Relaxed structures from a DFT study of these cases:
- tricarbonyl(trimethylenemethane)ruthenium adsorbed on a full inhibitor layer of butylphosphonic acid (bound by BuPO3H2 + OH* → PC4H10O3* + H2O; 3.4 per nm²) on amorphous MoO3 with 4.1 OH per nm² (a model of molybdenum's native oxide)
- the reaction [C4H10O3P]* + Ru(tmm)(CO)3 → [C4H10O3P]Ru(tmm)(CO)2* + CO (Ru(tmm)(CO)3 = tricarbonyl(trimethylenemethane)ruthenium) at a full inhibitor layer of butylphosphonic acid (bound by BuPO3H2 + OH* → PC4H10O3* + H2O; 3.4 per nm²) on amorphous MoO3 with 4.1 OH per nm² (a model of molybdenum's native oxide)
- the reaction Ru(tmm)(CO)3 → Ru(tmm)(CO)2* + CO (Ru(tmm)(CO)3 = tricarbonyl(trimethylenemethane)ruthenium) at a full inhibitor layer of butylphosphonic acid (bound by BuPO3H2 + OH* → PC4H10O3* + H2O; 3.4 per nm²) on amorphous MoO3 with 4.1 OH per nm² (a model of molybdenum's native oxide)
- tricarbonyl(trimethylenemethane)ruthenium adsorbed on a full inhibitor layer of butylphosphonic acid (bound by BuPO3H2 + OH* → PC4H10O3* + H2O; 3.4 per nm²), less one molecule per cell, on amorphous MoO3 with 4.1 OH per nm² (a model of molybdenum's native oxide)
- the reaction O-H* + Ru(tmm)(CO)3 → O-Ru(CO)3(tmm·H)* (Ru(tmm)(CO)3 = tricarbonyl(trimethylenemethane)ruthenium) at a full inhibitor layer of butylphosphonic acid (bound by BuPO3H2 + OH* → PC4H10O3* + H2O; 3.4 per nm²), less one molecule per cell, on amorphous MoO3 with 4.1 OH per nm² (a model of molybdenum's native oxide)
- the reaction [C4H10O3P]* + Ru(tmm)(CO)3 → [C4H10O3P]Ru(tmm)(CO)2* + CO (Ru(tmm)(CO)3 = tricarbonyl(trimethylenemethane)ruthenium) at a full inhibitor layer of butylphosphonic acid (bound by BuPO3H2 + OH* → PC4H10O3* + H2O; 3.4 per nm²), less one molecule per cell, on amorphous MoO3 with 4.1 OH per nm² (a model of molybdenum's native oxide)
- the reaction Ru(tmm)(CO)3 → Ru(tmm)(CO)2* + CO (Ru(tmm)(CO)3 = tricarbonyl(trimethylenemethane)ruthenium) at a full inhibitor layer of butylphosphonic acid (bound by BuPO3H2 + OH* → PC4H10O3* + H2O; 3.4 per nm²), less one molecule per cell, on amorphous MoO3 with 4.1 OH per nm² (a model of molybdenum's native oxide)

They can include metastable forms and reference structures, such as a clean host or a free molecule. Learned potentials proposed many of the starting structures, and made any amorphous part.

A slab (C16H42Mo24O83P4), relaxed in r2SCAN+rVV10 with the first 43 atoms held:
169
Lattice="13 0 0 -6.5 11.2583 0 0 0 30" pbc="T T F"
O -2.151 4.494 6
O -0.95 9.185 7.229
O 8.567 1.091 7.396
Mo -2.117 4.834 7.626
O -1.539 6.527 7.747
O 6.435 5.624 7.984
O 9.152 5.327 8.115
O -0.499 4.087 8.322
O 10.257 3.019 8.43
O 5.813 8.746 8.506
O 2.169 2.164 8.592
O 3.189 4.625 8.637
Mo -1.074 8.255 8.609
O 0.763 7.199 8.722
Mo 8.963 1.84 8.828
O 2.924 8.847 8.979
O 7.749 3.328 9.081
Mo 7.602 5.463 9.164
O -2.623 8.65 9.317
O 4.824 2.537 9.488
Mo 2.947 3.269 9.6
O 0.022 9.267 9.84
O 9.829 0.616 9.915
O -0.38 1.605 9.937
O 7.693 7.056 9.885
Mo 1.635 8.255 9.87
Mo -0.291 3.282 9.985
O -5.095 9.765 10.029
O 7.378 1.193 10.089
Mo 6.277 8.704 10.109
O -2.503 11.09 10.23
Mo 6.331 2.698 10.397
O 1.331 3.843 10.587
O 6.424 4.612 10.554
O -1.199 6.78 10.633
O 5.244 7.024 10.683
O 5.21 9.742 10.908
Mo -3.538 9.984 10.949
O 9.081 5.018 10.977
O -1.529 3.874 11.064
O 2.178 7.141 11.236
O 3.85 4.557 11.278
O 2.118 9.838 11.312
O 2.981 2.044 11.457
Mo 9.029 0.254 11.65
O 9.071 2.432 11.703
Mo 4.919 5.748 11.867
O -2.675 8.599 11.996
O 6.008 2.497 12.067
Mo 9.662 4.028 12.297
Mo -1.5 7.224 12.262
O 7.208 8.294 12.409
O -4.097 10.874 12.353
O 10.319 0.174 12.701
O 0.229 7.687 12.738
O 7.559 0.563 12.917
O -2.152 5.744 12.907
O 6.154 5.144 13.043
O 1.506 5.181 13.034
Mo 2.692 1.672 13.142
O 0.801 1.902 13.147
O 3.844 6.539 13.101
Mo 1.887 6.8 13.123
O 4.632 0.804 13.419
O 11.17 3.116 13.416
O 8.652 4.369 13.668
Mo 6.241 1.278 13.948
O 3.25 3.064 13.903
Mo 7.131 8.463 14.136
O 2.56 8.409 14.282
Mo -0.475 2.479 14.388
O -1.729 7.795 14.432
O 6.379 2.979 14.632
O 6.003 9.763 14.567
O 6.627 6.885 14.833
O 2.456 0.635 14.893
O -4.295 8.817 14.854
Mo 6.38 4.884 14.961
O 1.198 6.647 15.042
O 0.4 3.613 15.27
O 6.407 0.38 15.403
O 12.104 1.07 15.394
P 1.886 7.94 15.586
H -1.41 10.502 15.624
O 4.882 4.995 15.679
O -2.239 10.031 15.849
O 3.587 10.41 15.812
O -2.119 3.838 15.956
Mo -2.482 7.96 15.972
O 0.859 9.015 16.047
O -3.362 6.372 16.188
O 7.534 4.853 16.302
Mo 5.183 10.515 16.336
Mo -3.959 10.98 16.431
H 3.972 7.592 16.64
H 0.132 8.621 16.603
Mo 9.508 4.458 16.736
H 7.593 0.213 16.84
O -5.666 10.833 16.802
O 8.652 2.686 16.911
C 2.932 7.461 16.949
H 2.772 6.383 17.058
O -1.188 7.811 17.077
O 5.487 8.991 17.079
H 5.808 2.434 17.389
H 0.027 5.218 17.359
O -3.719 9.028 17.419
O 3.149 0.81 17.56
O 7.986 0.401 17.714
H 6.633 8.073 17.841
H -0.63 2.754 17.863
O 11.345 0.277 17.951
P 8.02 1.921 18.126
H 2.881 9.257 18.16
C 6.353 2.53 18.334
O 7.379 7.59 18.291
C 2.656 8.192 18.266
H 1.636 3.606 18.36
O 9.907 4.658 18.354
C 0.288 5.289 18.418
H 6.451 3.604 18.538
H 1.049 6.061 18.53
H 1.589 8.135 18.508
P -4.445 8.527 18.74
C -0.317 2.896 18.902
C 0.779 3.951 18.949
H -2.766 6.845 18.892
H 0.989 1.145 18.954
H 3.747 2.805 19.026
H -0.598 5.624 18.963
H 5.322 0.825 19.156
H 4.526 7.728 19.218
P 11.817 0.356 19.438
O 8.786 2.073 19.394
H -1.196 3.26 19.444
C 3.459 7.595 19.416
C 0.128 1.557 19.491
C 5.608 1.832 19.475
H 3.281 6.513 19.456
C -3.306 7.469 19.607
O -4.86 9.708 19.553
H 6.795 10.007 19.789
H 9.834 1.337 19.873
C 4.366 2.603 19.904
H 1.133 4.064 19.981
O 5.784 10.247 19.954
H -2.572 8.142 20.063
H 8.326 5.904 20.154
O 10.63 0.774 20.302
H 6.278 1.716 20.333
H 4.674 3.577 20.304
H 3.178 0.904 20.53
H 0.421 1.662 20.541
C 9.015 6.586 20.658
C 3.093 8.232 20.749
H 3.258 9.31 20.725
H -2.287 5.281 20.751
C 3.557 1.842 20.944
H 2.041 8.056 20.988
H 2.703 2.428 21.291
H 8.415 7.201 21.338
C -2.966 5.775 21.452
H 3.696 7.824 21.561
H 8.826 4.003 21.722
H 4.168 1.601 21.817
H -2.355 6.453 22.058
C 9.369 4.728 22.334
H 10.104 4.178 22.923
H 8.659 5.186 23.027

A slab (C23H48Mo24O86P4Ru), relaxed in r2SCAN+rVV10 with the first 43 atoms held:
186
Lattice="13 0 0 -6.5 11.2583 0 0 0 32.5" pbc="T T F"
O -2.151 4.494 6
O -0.95 9.185 7.229
O 8.567 1.091 7.396
Mo -2.117 4.834 7.626
O -1.539 6.527 7.747
O 6.435 5.624 7.984
O 9.152 5.327 8.115
O -0.499 4.087 8.322
O 10.257 3.019 8.43
O 5.813 8.746 8.506
O 2.169 2.164 8.592
O 3.189 4.625 8.637
Mo -1.074 8.255 8.609
O 0.763 7.199 8.722
Mo 8.963 1.84 8.828
O 2.924 8.847 8.979
O 7.749 3.328 9.081
Mo 7.602 5.463 9.164
O -2.623 8.65 9.317
O 4.824 2.537 9.488
Mo 2.947 3.269 9.6
O 0.022 9.267 9.84
O 9.829 0.616 9.915
O -0.38 1.605 9.937
O 7.693 7.056 9.885
Mo 1.635 8.255 9.87
Mo -0.291 3.282 9.985
O -5.095 9.765 10.029
O 7.378 1.193 10.089
Mo 6.277 8.704 10.109
O -2.503 11.09 10.23
Mo 6.331 2.698 10.397
O 1.331 3.843 10.587
O 6.424 4.612 10.554
O -1.199 6.78 10.633
O 5.244 7.024 10.683
O 5.21 9.742 10.908
Mo -3.538 9.984 10.949
O 9.081 5.018 10.977
O -1.529 3.874 11.064
O 2.178 7.141 11.236
O 3.85 4.557 11.278
O 2.118 9.838 11.312
Mo 9.029 0.255 11.63
O 2.965 2.069 11.565
O 9.071 2.446 11.672
Mo 4.916 5.749 11.869
O -2.68 8.626 12.019
O 5.987 2.473 12.062
Mo -1.472 7.291 12.236
Mo 9.695 4.012 12.278
O 7.194 8.275 12.385
O -4.095 10.864 12.36
O 10.317 0.214 12.688
O 0.232 7.817 12.711
O 7.523 0.56 12.777
O 6.124 5.061 13.038
O -2.121 5.874 12.978
O 1.582 5.229 13.098
O 3.852 6.602 13.059
Mo 1.877 6.86 13.144
Mo 2.616 1.61 13.221
O 0.768 1.863 13.244
O -1.767 3.182 13.34
O 4.639 0.775 13.572
O 8.713 4.325 13.679
Mo 6.289 1.238 13.94
O 3.177 2.937 14.094
Mo 6.932 8.468 14.094
O 5.638 9.685 14.337
Mo -0.526 2.55 14.495
O 2.593 8.112 14.558
O 6.44 2.914 14.668
O 6.456 6.872 14.762
O -1.955 8.547 14.811
Mo 6.422 4.858 14.945
O 0.744 6.746 14.932
O -4.584 8.869 14.941
O 2.338 0.419 14.983
O 6.74 0.235 15.262
O 0.56 3.567 15.298
O 3.217 10.836 15.348
O 12.082 1.075 15.391
O -3.089 6.211 15.545
H 0.654 9.822 15.561
P 1.576 7.785 15.707
O -1.9 3.659 15.823
O 4.99 4.886 15.798
Mo 4.717 10.449 16.016
O 7.709 4.926 16.139
Mo -2.788 7.975 16.198
O 0.855 9.075 16.171
Mo 9.752 4.56 16.42
H 4.711 0.026 16.505
O 6.792 10.321 16.556
Mo -4.575 10.938 16.554
O 4.53 8.867 16.652
H 7.747 0.672 16.884
O 8.818 2.848 16.851
H 5.648 1.382 17.004
H 3.321 6.888 16.96
C 4.752 0.82 17.247
H 3.906 1.495 17.162
C 2.265 7.062 17.178
H 1.796 6.079 17.259
O -1.52 7.655 17.271
O -3.304 9.697 17.264
O 8.561 7.334 17.435
H 5.52 7.599 17.371
H 5.935 3.146 17.649
O 10.969 0.104 17.741
O 1.845 0.947 17.677
O 7.797 0.876 17.836
H 0.687 4.41 17.788
O 6.073 6.92 17.827
H -0.514 2.269 18.028
O 10.127 4.951 18.006
H -0.169 10.041 18
P 8.148 2.383 18.167
H 6.973 4.408 18.186
H 2.357 8.914 18.31
C 6.677 3.382 18.413
P 7.418 7.516 18.414
C 2.079 7.868 18.467
C 4.958 0.31 18.633
H 1.016 7.861 18.732
C 0.392 4.625 18.819
H -0.609 5.055 18.789
O 7.184 8.96 18.811
C -0.628 10.507 18.862
C -0.634 2.374 19.11
H 4.033 3.452 19.087
H 1.063 5.375 19.235
H 11.368 2.791 19.276
H 5.961 9.353 19.26
P 4.683 11.153 19.264
H 3.29 1.403 19.415
O 8.958 2.417 19.419
H 4.768 4.994 19.407
H 3.967 7.468 19.391
H 0.438 0.537 19.451
Ru -2.615 9.777 19.534
H 1.399 2.88 19.584
C 0.408 3.347 19.636
C 2.91 7.297 19.609
C -2.173 7.89 19.642
O 5.012 9.697 19.616
C 4.119 0.757 19.672
H 7.853 5.501 19.67
H 2.776 6.213 19.656
H -0.001 10.505 19.748
C -0.508 0.995 19.75
H 9.485 1.159 19.807
C 6.06 3.334 19.808
C 4.677 3.977 19.802
C 7.718 6.559 19.903
O 9.889 0.216 20.031
O -1.817 6.872 20.008
H 6.007 2.308 20.176
H 8.689 6.894 20.271
H 6.715 3.858 20.509
C -4.333 9.814 20.468
H 4.488 0.865 20.684
H 0.213 3.56 20.693
H 5.723 6.311 20.711
H -0.527 1.044 20.844
C 2.549 7.924 20.947
H 2.663 9.009 20.911
C 6.663 6.794 20.988
H 6.44 7.862 21.057
C 4.025 3.997 21.176
H 3.054 4.495 21.156
H 1.512 7.696 21.215
C -1.888 9.833 21.204
O -5.099 9.981 21.298
H 3.867 2.985 21.557
H 3.19 7.549 21.747
H 4.655 4.52 21.899
H 7.275 5.219 22.334
O -1.433 9.857 22.253
C 7.118 6.304 22.358
H 8.096 6.744 22.586
H 5.142 6.248 23.26
C 6.129 6.672 23.456
H 6.01 7.756 23.519
H 6.459 6.312 24.431

A slab (C23H48Mo24O86P4Ru), relaxed in r2SCAN+rVV10 with the first 43 atoms held:
186
Lattice="13 0 0 -6.5 11.2583 0 0 0 32.5" pbc="T T F"
O -2.151 4.494 6
O -0.95 9.185 7.229
O 8.567 1.091 7.396
Mo -2.117 4.834 7.626
O -1.539 6.527 7.747
O 6.435 5.624 7.984
O 9.152 5.327 8.115
O -0.499 4.087 8.322
O 10.257 3.019 8.43
O 5.813 8.746 8.506
O 2.169 2.164 8.592
O 3.189 4.625 8.637
Mo -1.074 8.255 8.609
O 0.763 7.199 8.722
Mo 8.963 1.84 8.828
O 2.924 8.847 8.979
O 7.749 3.328 9.081
Mo 7.602 5.463 9.164
O -2.623 8.65 9.317
O 4.824 2.537 9.488
Mo 2.947 3.269 9.6
O 0.022 9.267 9.84
O 9.829 0.616 9.915
O -0.38 1.605 9.937
O 7.693 7.056 9.885
Mo 1.635 8.255 9.87
Mo -0.291 3.282 9.985
O -5.095 9.765 10.029
O 7.378 1.193 10.089
Mo 6.277 8.704 10.109
O -2.503 11.09 10.23
Mo 6.331 2.698 10.397
O 1.331 3.843 10.587
O 6.424 4.612 10.554
O -1.199 6.78 10.633
O 5.244 7.024 10.683
O 5.21 9.742 10.908
Mo -3.538 9.984 10.949
O 9.081 5.018 10.977
O -1.529 3.874 11.064
O 2.178 7.141 11.236
O 3.85 4.557 11.278
O 2.118 9.838 11.312
O 3.022 2.068 11.397
Mo 9.046 0.246 11.64
O 9.133 2.42 11.635
Mo 4.909 5.746 11.892
O -2.683 8.593 12.012
O 6.032 2.493 12.068
Mo 9.677 4.011 12.258
Mo -1.506 7.214 12.269
O -4.126 10.913 12.31
O 7.168 8.385 12.484
O 10.335 0.168 12.697
O 0.203 7.723 12.724
O 7.584 0.564 12.903
O -2.15 5.704 12.886
O 0.862 2.083 13.025
Mo 2.755 1.722 13.082
O 6.052 5.083 13.079
O 1.531 5.228 13.095
O 3.829 6.602 13.118
Mo 1.904 6.85 13.152
O 4.582 0.806 13.298
O 11.09 3.064 13.525
O 8.546 4.254 13.559
Mo 6.207 1.193 13.913
O 3.323 3.102 13.857
Mo 7.231 8.342 14.207
Mo -0.445 2.408 14.293
O 2.519 8.432 14.388
O -1.818 7.703 14.516
O 7.456 6.578 14.569
O 6.409 2.833 14.672
O -4.299 9.124 14.748
O 2.399 0.644 14.793
O 5.831 9.331 14.784
Mo 6.858 4.733 14.924
O 1.032 6.741 15.008
O 12.34 0.83 15.097
O 6.247 0.115 15.231
O 0.199 3.523 15.372
H 0.39 9.92 15.474
P 1.66 8.031 15.619
O 5.471 5.161 15.76
O 3.509 10.856 15.805
O -2.603 5.473 15.879
O 0.673 9.148 16.022
Mo -2.271 7.261 16.137
O 8.042 4.471 16.216
Mo 5.119 10.553 16.243
Mo -3.967 10.784 16.177
H 8.881 0.657 16.484
O -2.561 9.366 16.564
O 10.782 2.892 16.708
O -5.58 10.516 16.75
O 8.195 1.305 16.754
H 3.293 3.148 16.75
H 3.536 7.492 16.936
O 6.835 7.636 16.879
O -0.893 7.234 17.093
C 2.468 7.593 17.146
H 6.026 8.179 17.133
Mo 9.833 4.18 17.233
H 2.246 4.473 17.224
H -1.944 9.675 17.242
O 4.957 9.173 17.255
O 3.294 0.456 17.369
H 2.101 6.593 17.388
O -3.838 7.154 17.4
H 1.111 2.019 17.466
C 3.025 3.8 17.587
O 11.829 0.492 17.749
H 5.84 1.84 17.786
H 3.903 4.401 17.838
H 2.359 9.589 18.011
P 7.826 7.474 18.104
H 6.968 5.278 18.218
P 8.131 1.676 18.289
C 2.191 8.552 18.311
O 8.553 3.173 18.377
C 1.157 2.372 18.5
H 0.378 3.138 18.585
O -2.417 4.893 18.614
H 1.129 8.469 18.563
C 6.39 1.6 18.702
C 2.533 2.981 18.772
H 0.028 10.696 18.801
H 3.246 2.177 18.979
C 7.286 6.002 18.973
O 7.861 8.679 18.986
H 4.907 0.086 19.053
O 8.975 0.774 19.131
P 12.304 0.39 19.233
C 5.964 0.243 19.288
H 1.639 0.431 19.313
H 4.067 8.541 19.349
C 0.873 1.204 19.441
H 6.186 2.406 19.411
H 5.307 6.747 19.421
H -2.593 8.21 19.446
H 6.722 9.598 19.363
H 8.14 5.566 19.498
O 1.28 5.656 19.484
C 3.036 8.24 19.54
H 10.254 0.991 19.703
H 2.487 3.595 19.675
H 3.042 7.162 19.709
O 5.936 10.178 19.691
C 0.164 5.598 19.765
H 5.262 4.325 19.871
C 6.143 6.282 19.951
H -0.84 8.419 19.988
O 11.233 1.084 20.079
C -1.793 7.921 20.118
Ru -1.59 5.693 20.403
H 0.907 1.513 20.492
C 5.66 5.006 20.633
H 2.513 10.037 20.63
H 6.47 7.005 20.705
C 6.15 0.171 20.804
C 2.527 8.956 20.781
H 8.826 6.97 20.871
H 1.506 8.643 21.02
H 7.177 0.448 21.057
H 6.519 4.497 21.087
H -0.478 10.392 21.126
H 3.705 5.723 21.244
H 4.129 0.756 21.331
H 5.265 2.105 21.308
C -1.539 4.076 21.399
C -2.139 7.418 21.408
C -3.343 6.661 21.49
C 5.157 1.047 21.56
H 3.156 8.742 21.647
C 4.594 5.268 21.687
O -4.537 10.197 21.872
C -1.037 6.858 22.139
H -0.063 7.328 22.06
O -1.425 3.229 22.165
H 4.283 4.344 22.177
C -5.186 9.326 22.173
H 9.401 6.188 22.431
H 4.966 5.948 22.458
H 5.297 0.957 22.638
H -1.239 6.369 23.085

A slab (C16H42Mo24O83P4), relaxed in r2SCAN+rVV10 with the first 43 atoms held:
169
Lattice="13 0 0 -6.5 11.2583 0 0 0 30" pbc="T T F"
O -2.151 4.494 6
O -0.95 9.185 7.229
O 8.567 1.091 7.396
Mo -2.117 4.834 7.626
O -1.539 6.527 7.747
O 6.435 5.624 7.984
O 9.152 5.327 8.115
O -0.499 4.087 8.322
O 10.257 3.019 8.43
O 5.813 8.746 8.506
O 2.169 2.164 8.592
O 3.189 4.625 8.637
Mo -1.074 8.255 8.609
O 0.763 7.199 8.722
Mo 8.963 1.84 8.828
O 2.924 8.847 8.979
O 7.749 3.328 9.081
Mo 7.602 5.463 9.164
O -2.623 8.65 9.317
O 4.824 2.537 9.488
Mo 2.947 3.269 9.6
O 0.022 9.267 9.84
O 9.829 0.616 9.915
O -0.38 1.605 9.937
O 7.693 7.056 9.885
Mo 1.635 8.255 9.87
Mo -0.291 3.282 9.985
O -5.095 9.765 10.029
O 7.378 1.193 10.089
Mo 6.277 8.704 10.109
O -2.503 11.09 10.23
Mo 6.331 2.698 10.397
O 1.331 3.843 10.587
O 6.424 4.612 10.554
O -1.199 6.78 10.633
O 5.244 7.024 10.683
O 5.21 9.742 10.908
Mo -3.538 9.984 10.949
O 9.081 5.018 10.977
O -1.529 3.874 11.064
O 2.178 7.141 11.236
O 3.85 4.557 11.278
O 2.118 9.838 11.312
O 3.018 2.041 11.466
Mo 9.052 0.25 11.645
O 9.082 2.426 11.691
Mo 4.902 5.76 11.878
O -2.698 8.583 11.989
O 5.995 2.482 12.066
Mo 9.661 4.025 12.293
Mo -1.506 7.216 12.265
O -4.08 10.869 12.365
O 7.096 8.318 12.456
O 10.331 0.165 12.713
O 0.22 7.74 12.691
O 7.57 0.577 12.863
O -2.125 5.714 12.896
Mo 2.745 1.656 13.148
O 0.855 1.898 13.149
O 6.121 5.132 13.06
O 1.536 5.249 13.115
O 3.844 6.591 13.098
Mo 1.879 6.878 13.14
O 11.158 3.07 13.415
O 4.651 0.729 13.474
O 8.636 4.343 13.653
Mo 6.281 1.269 13.944
O 3.308 3.045 13.911
Mo 7.034 8.458 14.187
O 2.566 8.476 14.287
Mo -0.449 2.486 14.355
O -1.746 7.759 14.405
O 6.352 2.956 14.649
O 5.924 9.761 14.714
H -2.068 10.24 14.791
O 2.49 0.617 14.922
O 6.554 6.866 14.872
O -4.388 8.805 14.85
Mo 6.327 4.87 14.984
O 1.071 6.826 15.024
O 0.36 3.692 15.202
O 6.6 0.318 15.321
O 12.175 1.113 15.423
P 1.798 8.089 15.58
O 4.829 4.959 15.706
O -2.246 9.981 15.708
H 0.675 10.071 15.682
O -2.172 3.905 15.971
Mo -2.459 7.909 15.98
O 3.6 10.582 16.024
O -3.49 6.393 16.148
O 0.837 9.182 16.082
O 7.479 4.826 16.317
Mo 5.248 10.604 16.458
Mo -3.916 10.962 16.456
Mo 9.474 4.516 16.78
H 3.784 8.027 16.827
H 2.285 3.555 16.939
H 2.918 6.5 16.863
O -5.625 10.867 16.859
O 8.645 2.736 17.031
C 2.794 7.583 16.961
H 8.959 0.174 17.06
O -1.218 7.579 17.056
O 5.474 9.114 17.287
H 5.926 2.396 17.425
O -3.603 9.065 17.431
H -0.187 2.853 17.505
O 3.261 0.745 17.587
O 8.278 0.37 17.735
O 11.499 0.494 18.009
C 2.385 3.842 17.989
H 3.111 4.656 18.041
H 0.638 5.102 18.006
H 6.703 8.165 17.994
P 8.106 1.86 18.212
C 2.232 7.965 18.334
C 6.326 2.038 18.38
O 9.934 4.774 18.378
O 7.484 7.684 18.37
H 2.084 9.047 18.378
H 5.946 1.02 18.503
H 2.815 2.996 18.525
C -0.006 3.143 18.542
H 5.645 4.769 18.466
H 1.245 7.51 18.473
C 1.041 4.256 18.573
P -4.329 8.624 18.791
H 1.249 1.378 18.902
H -0.953 3.533 18.928
H -2.648 6.953 18.953
H 7.234 4.55 19.181
C 0.392 1.896 19.342
H 4.148 8.002 19.302
C 6.162 4.403 19.362
H 3.34 6.446 19.378
C 3.172 7.526 19.449
P 12.045 0.736 19.456
O 8.799 2.149 19.505
C 5.876 2.919 19.545
O -4.731 9.84 19.549
H 1.171 4.603 19.606
H 4.799 2.775 19.678
C -3.179 7.587 19.665
H 9.995 1.669 19.911
H 6.947 10.318 19.854
H -2.44 8.272 20.095
O 5.999 10.668 20.092
O 10.922 1.299 20.315
H 8.448 6.05 20.254
H 0.659 2.151 20.374
H 5.904 6.282 20.428
H 6.358 2.569 20.462
C 5.74 5.214 20.579
C -3.835 6.715 20.738
H 4.68 5.063 20.797
H -2.144 5.398 20.758
C 2.631 7.875 20.827
H 2.486 8.954 20.927
H 1.667 7.39 21.004
H 8.599 7.334 21.442
H 6.306 4.908 21.463
C -2.806 5.875 21.487
H 3.317 7.558 21.614
H 8.975 4.107 21.717
H -2.178 6.528 22.103
C 9.534 4.805 22.345
H 10.273 4.228 22.903
H 8.84 5.247 23.064

A slab (C23H48Mo24O86P4Ru), relaxed in r2SCAN+rVV10 with the first 43 atoms held:
186
Lattice="13 0 0 -6.5 11.2583 0 0 0 32.5" pbc="T T F"
O -2.151 4.494 6
O -0.95 9.185 7.229
O 8.567 1.091 7.396
Mo -2.117 4.834 7.626
O -1.539 6.527 7.747
O 6.435 5.624 7.984
O 9.152 5.327 8.115
O -0.499 4.087 8.322
O 10.257 3.019 8.43
O 5.813 8.746 8.506
O 2.169 2.164 8.592
O 3.189 4.625 8.637
Mo -1.074 8.255 8.609
O 0.763 7.199 8.722
Mo 8.963 1.84 8.828
O 2.924 8.847 8.979
O 7.749 3.328 9.081
Mo 7.602 5.463 9.164
O -2.623 8.65 9.317
O 4.824 2.537 9.488
Mo 2.947 3.269 9.6
O 0.022 9.267 9.84
O 9.829 0.616 9.915
O -0.38 1.605 9.937
O 7.693 7.056 9.885
Mo 1.635 8.255 9.87
Mo -0.291 3.282 9.985
O -5.095 9.765 10.029
O 7.378 1.193 10.089
Mo 6.277 8.704 10.109
O -2.503 11.09 10.23
Mo 6.331 2.698 10.397
O 1.331 3.843 10.587
O 6.424 4.612 10.554
O -1.199 6.78 10.633
O 5.244 7.024 10.683
O 5.21 9.742 10.908
Mo -3.538 9.984 10.949
O 9.081 5.018 10.977
O -1.529 3.874 11.064
O 2.178 7.141 11.236
O 3.85 4.557 11.278
O 2.118 9.838 11.312
O 3.033 2.039 11.444
Mo 9.051 0.249 11.64
O 9.085 2.431 11.698
Mo 4.9 5.76 11.877
O -2.689 8.593 11.998
O 5.992 2.477 12.065
Mo 9.654 4.033 12.3
Mo -1.504 7.218 12.264
O -4.088 10.874 12.358
O 7.092 8.308 12.463
O 10.33 0.172 12.709
O 0.208 7.741 12.712
O 7.564 0.566 12.85
O -2.131 5.718 12.899
Mo 2.749 1.662 13.125
O 0.859 1.913 13.087
O 6.123 5.129 13.062
O 1.519 5.243 13.109
O 3.841 6.585 13.101
Mo 1.879 6.868 13.144
O 4.639 0.72 13.464
O 11.142 3.093 13.45
O 8.614 4.367 13.646
Mo 6.276 1.245 13.934
O 3.314 3.049 13.89
Mo 7.021 8.446 14.194
Mo -0.446 2.444 14.314
O 2.561 8.465 14.31
O -1.778 7.745 14.442
O 6.376 2.923 14.649
O 5.848 9.693 14.713
H -2.085 10.249 14.786
O 2.455 0.632 14.889
O 6.615 6.836 14.885
O -4.42 8.869 14.861
Mo 6.366 4.844 14.967
O 1.077 6.802 15.039
O 0.341 3.605 15.239
O 6.588 0.277 15.302
O 12.129 1.053 15.331
P 1.808 8.055 15.604
O 4.865 4.936 15.681
O -2.262 10.007 15.707
H 0.653 10.005 15.679
Mo -2.467 7.951 16.019
O 3.523 10.586 16.027
O -2.176 4.034 16.077
O 0.867 9.157 16.135
O -3.541 6.462 16.249
O 7.505 4.787 16.326
Mo 5.181 10.588 16.434
Mo -3.969 10.975 16.421
H 3.844 7.642 16.712
O -5.678 10.865 16.805
Mo 9.464 4.614 16.883
H 8.85 0.157 17.027
H 2.297 3.716 17.017
C 2.795 7.513 16.991
O 8.718 2.744 17.118
H 2.619 6.436 17.062
O -1.229 7.622 17.097
O 5.416 9.131 17.309
H 5.91 2.559 17.354
O -3.632 9.103 17.43
H -0.157 2.953 17.536
O 3.198 0.766 17.553
O 8.193 0.378 17.724
O 11.467 0.543 17.936
C 2.403 3.875 18.093
H 6.693 8.208 18.089
P 8.02 1.865 18.168
H 3.161 4.648 18.246
H 0.683 5.169 18.247
H 2.713 9.277 18.233
C 6.261 2.154 18.309
C 2.501 8.21 18.322
H 5.812 1.16 18.403
H 2.794 2.953 18.525
O 9.888 4.843 18.502
H 5.826 4.952 18.492
O 7.483 7.755 18.477
C 0.006 3.171 18.594
H 1.435 8.129 18.556
C 1.071 4.26 18.723
P -4.333 8.732 18.82
H 1.217 1.358 18.858
H -0.943 3.551 18.983
H 4.384 7.62 19.174
C 0.376 1.875 19.326
H 7.36 4.569 19.263
H -2.872 6.894 19.256
P 12.002 0.743 19.397
C 6.273 4.501 19.386
C 5.847 3.042 19.488
C 3.327 7.62 19.459
O -4.75 9.993 19.492
O 8.587 2.071 19.578
H 4.758 2.996 19.563
H 3.044 6.571 19.604
H 9.549 1.747 19.793
H 1.213 4.5 19.784
C -3.153 7.815 19.771
H -2.267 8.459 19.804
H 6.899 10.347 19.798
O 5.921 10.638 19.982
O 10.855 1.315 20.209
H 0.654 2.072 20.368
H 6.243 2.61 20.411
H 6.126 6.34 20.535
C 4.024 0.16 20.642
C 5.868 5.285 20.627
H 3.459 9.435 20.632
H 4.79 5.217 20.798
C 3.143 8.396 20.755
O 3.385 1.014 21.004
H 2.097 8.399 21.071
H 8.558 6.764 21.152
C -3.663 7.533 21.19
H 9.561 3.847 21.347
H -0.966 4.026 21.295
H 6.369 4.89 21.515
H 3.736 7.967 21.565
H -4.127 8.436 21.601
H -2.086 6.167 21.712
C -2.536 7.082 22.111
H -1.748 7.844 22.107
C 9.643 3.424 22.343
C -0.937 3.6 22.293
Ru 10.993 1.621 22.409
C 12.483 0.532 22.8
H 0.016 3.633 22.806
C 9.695 0.344 22.916
H 8.719 3.308 22.895
C 10.862 3.575 23.063
O -6.091 11.187 23.12
O 2.397 10.879 23.319
C -3.02 6.848 23.533
H 9.19 6.094 23.557
H -3.419 7.768 23.966
C 10.957 2.75 24.245
H -2.21 6.495 24.174
H 10.065 2.603 24.841
H -1.111 2.746 24.797
